Within PBE, ordered Cs0.75K0.25F in No. 221 (remark: doubtful: the cell and its end members may not have kept one structure) is found to have an energy of mixing from CsF and KF in the Fm-3m structure of 31.86 meV/atom.